Calculated properties

Task: estimate the HSE06 result for trigonal MgBAsO5 (P3_121, #152).
Answer: formation energy -2.02 eV/atom

Task: estimate the HSE06 result for hexagonal Gd3O (P6_322, #182).
Answer: formation energy -1.39 eV/atom

Task: estimate the HSE06 result for GaAlNSb (P3m1) (remark: doubtful: it includes the strain energy of another functional's geometry).
Answer: formation energy 0.06 eV/atom

Task: estimate the HSE06 result for tetragonal Y2Co5Sb2 (P4/mmm, #123) (remark: doubtful: it includes the strain energy of another functional's geometry).
Answer: formation energy -0.20 eV/atom